Relaxed structures from a DFT study of interstitial H in amorphous In2O3

They can include metastable forms and reference structures, such as a clean host or a free molecule. Learned potentials proposed many of the starting structures, and made any amorphous part.

A periodic cell (HIn72O108, charge +1), relaxed in r2SCAN:
181
Lattice="13.5936 0 0 0 13.5936 0 0 0 13.5936" pbc="T T T"
O 6.304 3.654 0.003
O 9.857 4.454 0.006
O 3.638 2.853 0.223
In 10.759 8.907 0.188
O 3.436 11.539 0.176
O 0.103 12.418 0.325
In 11.627 12.989 0.365
In 7.25 10.187 0.503
O 8.307 11.873 0.46
O 12.754 4.711 0.671
O 1.161 6.735 0.686
In 5.676 7.287 0.722
O 3.99 8.548 0.754
O 12.054 1.484 0.95
O 9.613 0.409 0.983
In 7.976 4.807 0.965
O 11.863 7.225 1.092
O 5.582 0.56 1.154
In 4.685 4.412 1.244
O 13.516 9.7 1.462
In 2.333 9.855 1.51
O 2.562 0.202 1.569
In 0.437 0.855 1.598
In 1.101 4.764 1.632
In 10.952 5.392 1.581
O 1.225 2.779 1.819
O 6.983 8.58 1.786
In 4.348 12.502 1.799
In 10.207 2.142 1.987
O 6.232 5.65 2.045
O 8.268 2.98 2.097
O 9.147 6.286 2.109
O 10.246 9.53 2.112
O 5.967 11.104 2.212
In 3.14 2.075 2.323
O 3.065 5.171 2.291
In 13.579 7.676 2.274
In 9.127 12.316 2.279
O 11.248 12.227 2.417
In 6.697 1.73 2.514
O 5.003 2.893 2.899
O 11.073 3.815 2.923
In 8.88 8.156 2.946
In 12.081 10.276 2.902
O 3.181 11.071 2.952
O 1.855 8.451 3.13
O 7.838 0.134 3.375
O 0.564 5.895 3.367
In 5.696 9.201 3.432
O 13.48 0.724 3.53
In 2.799 6.613 3.806
O 4.687 7.414 3.828
O 8.409 10.986 3.755
O 12.666 8.478 4.041
O 4.752 13.254 3.95
O 10.484 1.316 4.097
In 6.345 6.061 4.083
In 6.603 12.104 4.053
In 11.926 13.178 4.227
O 2.589 2.244 4.32
O 7.275 7.991 4.348
O 13.062 11.27 4.469
H 4.66 0.396 4.636
In 11.31 3.132 4.831
O 9.884 8.555 4.843
In 3.49 11.672 4.918
In 0.94 9.079 4.959
O 5.421 10.553 4.987
O 8.167 5.557 5.105
In 0.879 1.482 5.224
In 8.862 0.489 5.296
O 2.678 4.973 5.335
In 0.557 5.155 5.309
In 4.06 3.224 5.37
O 13.284 3.295 5.38
O 5.601 4.607 5.38
In 9.417 10.541 5.539
O 10.326 12.452 5.53
O 2.011 13.133 5.538
O 7.431 2.026 5.632
O 1.79 7.313 5.862
In 11.576 8.07 5.971
O 2.099 10.455 6.024
O 12.832 0.146 6.085
O 4.57 1.259 6.055
In 8.447 7.392 6.135
O 7.17 12.705 6.052
In 7.453 4.023 6.23
In 0.447 11.897 6.228
O 10.368 3.777 6.527
O 12.817 6.261 6.462
O 13.2 9.218 6.693
O 7.909 9.534 6.721
In 6.31 0.847 7.02
In 6.231 10.92 7.016
O 4.345 12.029 6.958
In 3.214 5.738 7.226
O 10.272 6.958 7.212
In 3.059 0.255 7.253
O 1.526 1.733 7.26
O 10.573 10.008 7.274
O 9.368 0.662 7.354
O 4.012 3.846 7.51
In 11.343 13.292 7.49
In 11.457 5.222 7.739
In 0.586 7.612 7.691
O 7.393 6.718 7.823
In 3.173 10.458 7.978
O 13.008 11.833 8.045
In 9.756 2.614 8.222
O 5.09 9.593 8.186
O 7.73 3.575 8.251
O 11.681 1.64 8.434
O 4.175 6.847 8.619
In 8.928 9.72 8.591
In 0.158 2.228 8.692
O 1.621 6.06 8.667
O 1.831 9.077 8.744
In 12.216 9.991 8.662
O 7.561 11.424 8.695
O 2.255 12.302 8.652
O 13.089 4.206 8.751
In 5.954 7.806 8.9
O 6.813 0.758 8.979
O 4.045 0.928 8.968
O 12.58 7.953 9.034
In 8.581 13.228 9.212
In 3.873 2.947 9.3
O 10.162 4.513 9.254
In 8.208 5.462 9.317
O 10.624 12.597 9.371
In 2.656 7.572 9.907
In 0.501 12.36 9.886
O 7.479 8.987 9.971
O 9.273 1.533 10.068
O 1.969 3.146 10.119
O 10.453 9.585 10.054
O 13.474 0.718 10.179
In 7.271 2.351 10.32
In 3.608 13.066 10.347
In 0.603 4.963 10.351
In 11.363 1.043 10.521
O 6.567 6.457 10.456
In 11.319 7.616 10.603
In 6.736 10.879 10.672
O 4.738 11.401 10.689
O 9.49 6.641 10.841
O 12.829 10.931 10.756
O 5.281 3.223 10.851
O 8.038 4.167 11.087
In 10.655 11.377 11.202
O 8.457 12.046 11.156
O 12.154 5.717 11.258
O 1.987 12.083 11.348
O 1.4 6.693 11.42
O 3.859 8.285 11.391
In 10.23 4.51 11.487
O 11.504 2.823 11.603
In 7.898 7.747 11.692
In 6.069 4.983 11.89
O 3.57 0.815 12.018
O 7.045 1.071 12.03
O 10.707 13.368 12.095
In 2.261 2.606 12.205
O 12.288 8.408 12.333
In 3.934 10.159 12.282
O 0.837 4.144 12.354
O 6.116 9.79 12.436
In 13.469 10.326 12.824
In 8.575 13.503 12.752
In 13.185 6.467 12.909
O 0.821 1.335 13.03
In 5.314 1.739 12.981
In 2.776 7.311 13.002
O 8.85 9.028 13.014
O 1.798 9.467 13.049
In 12.86 2.903 13.133
In 2.034 13.098 13.14
O 4.421 5.88 13.183
O 7.202 6.393 13.156
O 11.37 10.909 13.188

A periodic cell (HIn72O108, charge +1), relaxed in HSE06:
181
Lattice="13.5936 0 0 0 13.5936 0 0 0 13.5936" pbc="T T T"
O 3.644 2.867 0.201
In 10.771 8.908 0.193
O 3.433 11.552 0.175
O 0.096 12.44 0.337
In 11.629 12.989 0.368
In 7.269 10.173 0.518
O 8.296 11.871 0.483
O 12.766 4.695 0.676
O 1.158 6.724 0.677
In 5.679 7.286 0.723
O 3.992 8.544 0.749
In 7.977 4.813 0.945
O 9.618 0.399 0.983
O 12.055 1.485 0.95
O 5.596 0.529 1.128
O 11.873 7.204 1.091
In 4.687 4.417 1.221
O 13.497 9.695 1.476
In 2.339 9.851 1.522
O 2.572 0.225 1.569
In 0.44 0.878 1.605
In 1.104 4.767 1.643
In 10.952 5.378 1.561
O 1.246 2.788 1.847
O 6.983 8.576 1.794
In 4.345 12.496 1.795
In 10.207 2.122 1.993
O 8.273 2.961 2.036
O 6.232 5.65 2.04
O 9.155 6.259 2.122
O 10.263 9.485 2.122
O 5.954 11.093 2.233
In 3.149 2.086 2.335
O 3.072 5.182 2.278
In 13.585 7.676 2.26
In 9.12 12.33 2.289
O 11.232 12.219 2.414
In 6.709 1.716 2.455
O 5.024 2.873 2.808
O 11.052 3.804 2.912
In 8.894 8.122 2.947
In 12.076 10.271 2.903
O 3.144 11.101 2.943
O 1.86 8.44 3.133
O 7.822 0.14 3.377
O 0.584 5.901 3.369
O 13.487 0.699 3.531
In 5.735 9.185 3.46
In 2.815 6.607 3.797
O 4.699 7.409 3.848
O 8.412 11.011 3.767
O 12.684 8.464 4.031
O 4.744 13.237 3.96
O 10.482 1.312 4.092
In 6.337 6.041 4.08
In 6.596 12.1 4.054
In 11.915 13.173 4.222
O 2.611 2.242 4.338
O 7.295 7.966 4.342
O 13.006 11.273 4.477
H 4.65 0.382 4.623
In 11.334 3.117 4.806
O 9.886 8.562 4.848
In 3.474 11.661 4.911
In 0.946 9.039 4.97
O 5.416 10.546 4.982
O 8.126 5.557 5.137
In 0.891 1.462 5.215
In 8.861 0.477 5.297
O 13.307 3.283 5.325
O 5.594 4.551 5.341
In 0.568 5.139 5.294
O 2.676 4.993 5.357
In 4.018 3.223 5.457
In 9.415 10.54 5.545
O 10.309 12.455 5.522
O 2.001 13.118 5.557
O 7.45 2.008 5.659
O 1.803 7.319 5.891
In 11.592 8.014 5.916
O 2.067 10.453 6.004
O 12.814 0.135 6.08
O 4.561 1.264 6.112
In 8.456 7.394 6.14
O 7.145 12.701 6.052
In 7.426 3.999 6.213
In 0.422 11.892 6.206
O 10.433 3.743 6.517
O 12.848 6.23 6.462
O 13.167 9.182 6.672
O 7.903 9.55 6.725
O 4.318 12.001 6.94
In 6.318 0.837 7.017
In 6.216 10.914 7.015
O 10.303 6.914 7.139
In 3.184 5.77 7.25
In 3.048 0.23 7.272
O 9.372 0.656 7.35
O 1.505 1.704 7.26
O 10.527 10.048 7.3
O 3.973 3.879 7.543
In 11.337 13.299 7.492
In 11.475 5.193 7.721
In 0.568 7.618 7.704
O 7.434 6.779 7.855
In 3.158 10.448 7.957
O 13.006 11.816 8.034
In 9.75 2.616 8.204
O 7.757 3.611 8.219
O 5.079 9.594 8.182
O 11.668 1.641 8.434
O 4.174 6.864 8.63
In 8.898 9.756 8.607
In 12.177 9.995 8.631
In 0.138 2.214 8.678
O 1.611 6.082 8.68
O 1.843 9.06 8.726
O 7.535 11.444 8.707
O 2.259 12.277 8.669
O 13.109 4.191 8.764
In 5.956 7.818 8.907
O 6.828 0.796 8.97
O 4.012 0.914 8.989
O 12.571 7.986 9.039
O 10.174 4.52 9.234
In 8.576 13.238 9.211
In 3.889 2.932 9.311
In 8.222 5.47 9.304
O 10.617 12.616 9.37
In 2.655 7.585 9.916
In 0.493 12.359 9.879
O 9.273 1.541 10.048
O 7.466 9.012 9.994
O 2.012 3.162 10.145
O 10.444 9.606 10.056
O 13.45 0.711 10.152
In 7.29 2.355 10.343
In 0.627 4.954 10.353
In 3.596 13.062 10.373
In 11.349 1.052 10.519
O 6.584 6.466 10.453
In 11.334 7.638 10.612
In 6.734 10.898 10.694
O 4.747 11.425 10.739
O 5.317 3.243 10.817
O 9.509 6.661 10.815
O 12.832 10.944 10.767
O 8.056 4.18 11.061
In 10.679 11.393 11.193
O 8.455 12.059 11.156
O 12.16 5.736 11.258
O 1.423 6.681 11.423
O 3.823 8.319 11.407
O 1.959 12.141 11.355
In 10.245 4.526 11.464
O 11.484 2.82 11.614
In 7.926 7.741 11.684
In 6.08 4.995 11.875
O 3.577 0.826 12.025
O 7.067 1.091 12.056
O 10.709 13.369 12.099
In 2.262 2.611 12.213
O 0.815 4.128 12.335
O 12.288 8.404 12.347
In 3.966 10.163 12.319
O 6.126 9.825 12.462
In 13.466 10.333 12.834
In 8.574 13.485 12.761
In 13.185 6.454 12.911
O 0.825 1.353 13.048
In 5.312 1.735 12.984
In 2.776 7.317 13.005
O 8.858 8.998 13.036
In 12.853 2.901 13.124
O 7.197 6.408 13.147
O 1.783 9.486 13.086
O 4.43 5.898 13.178
O 11.373 10.909 13.183
In 2.028 13.11 13.156
O 6.304 3.673 13.568
O 9.85 4.518 13.562
